At the LAK on r²SCAN geometries level, a Ga atom (bonded to 4 O; 3.57 Å from the defect) at an O vacancy (charge +2; the missing O was bonded to 2 Ga and 1 Zn; nearest metals Zn at 2.6 Å, Zn at 3.0 Å, Ga at 3.1 Å, Ga at 3.2 Å and Ga at 3.6 Å) in amorphous GaZnO_x (Ga/Zn = 2/1) (remark: such values missed their lab check; a learned potential made the glass) shows a quadrupole interaction constant C_Q of the ⁷¹Ga nucleus of -7.7 MHz. At the HSE06 on r²SCAN geometries level, a Ga atom (bonded to 4 O and 1 H; to 5 O without the defect; 1.85 Å from the defect) at an O vacancy holding two H (charge 0; as two H on metals; the missing O was bonded to 3 Ga; nearest metals Ga at 1.9 Å, Ga at 1.9 Å, Ga at 2.1 Å, Ga at 3.1 Å and Ga at 3.6 Å) in amorphous InGaO_x (In/Ga = 1/5) (remark: such values missed their lab check; a learned potential made the glass) shows a quadrupole interaction constant C_Q of the ⁷¹Ga nucleus of -30.3 MHz. According to r2SCAN meta-GGA, a Ga atom (bonded to 4 O; 3.33 Å from the defect) at an O vacancy holding two H (charge 0; as two H on metals; the missing O was bonded to 2 Ga and 1 Zn; nearest metals Ga at 1.7 Å, Ga at 1.9 Å, Zn at 2.0 Å, Ga at 3.0 Å and Ga at 3.2 Å) in amorphous GaZnO_x (Ga/Zn = 5/1) (remark: such values missed their lab check; a learned potential made the glass) has a quadrupole interaction constant C_Q of the ⁷¹Ga nucleus of 21.5 MHz and an EFG tensor asymmetry of 0.68. At the LAK on r²SCAN geometries level, a Ga atom (bonded to 4 O at 1.79 to 1.96 Å) in non-crystalline In–Ga–Zn oxide with [In]:[Ga]:[Zn] = 1:4:1 (defect-free, quenched sample 7) (remark: such values missed their lab check; a learned potential made the glass) shows a quadrupole interaction constant C_Q of the ⁷¹Ga nucleus of 29.3 MHz.